DFT results

DFT (r2SCAN) predicts that MnZn₂PN₄ (Fmm2, No. 42) has a lattice constant a of 6.326 Å, a lattice constant b of 6.327 Å and a lattice constant c of 8.536 Å.
DFT-PBEsol predicts that a (100)-cut slab of WV (film thickness ~8 Å) has a lattice constant a of 4.250 Å, a lattice constant b of 4.401 Å, a mean distance to the nearest neighbour of 2.550 Å and a height between the outermost atoms of 5.871 Å.
DFT-PBEsol gives Ga₃K (F222, No. 22) a lattice constant a of 8.812 Å, a lattice constant b of 8.813 Å and a lattice constant c of 14.62 Å.
Experiment gives CdTe (F-43m) a density of 5.85 g/cm³ (300 K). DFT (r2SCAN) predicts that cadmium telluride (Pmmn, No. 59) has a lattice constant a of 4.630 Å, a lattice constant b of 14.33 Å, a lattice constant c of 6.908 Å, a density of 5.216 g/cm³, a mean distance to the nearest neighbour of 2.822 Å and a shortest distance between two atoms of 2.809 Å.